Within DFT-LDA, Ba1 Ca4 Se3 Te2 (space group Cm) (remark: doubtful: it includes the strain energy of another functional's geometry) is found to have a formation energy referenced to the C2/m phases of BaCa4Te5 and BaCa4Se5 of 20.98 meV per atom.